## non-crystalline (SnO2)0.73(HfO2)0.27
r²SCAN results
remark: a learned potential made the glass
εs: 16.326